Simulation summary

Crystal & Case & Functional & Remark & per-cell infrared absorption intensity for light polarized normal to the surface [km/mol] \\
\hline
α-cristobalite SiO2(101) with 4.9 single silanols per nm² & band of the Si-O stretch of OH bonded to Si (2 modes per cell) at the reacting site before the step Hf-O-H* + InMe3 → Hf-O-InMe2* + CH4 (earlier: HfCl4 binds at O-H and loses Cl as HCl, then H2O replaces the grafted group's Cl with OH, releasing HCl (three times)), 1.6 nm² cell & DFT-PBEsol & not checked against measurements & 67 \\